Ge5SiAsP5, nanosheet | PBE+D3(BJ) (remark: doubtful) | valence band maximum below the vacuum level 5.79 eV
LaBiO2I2 (space group P4mm), sheet, 1 layer | PBE+D4 (remark: doubtful) | valence band maximum below the vacuum level 6.39 eV